First-principles data

We ran r2SCAN on Ag at the Σ13 (431)[-111] symmetric tilt grain boundary in fcc Cu (substituting on the most open Cu site, one solute atom per 0.98 nm²) (remark: this method missed its lab check) and found that its segregation energy from a substitutional site in bulk Cu (negative if bound) is -0.64 eV.